Simulation summary

monoclinic CsAgCuF6 [C2/c, no. 15] | r2SCAN+rVV10 | volumetric mass density 4.87 g/cm³ | formation energy with respect to competing phases 5 meV/atom | cohesive energy (E_coh) 3.45 eV per atom